According to WC, InCuPd₂ (space group P6̄m2) (at 4 GPa) has a density of states N(E) averaged over approximately EF ± 0.2 eV of 0.523 states/eV per atom.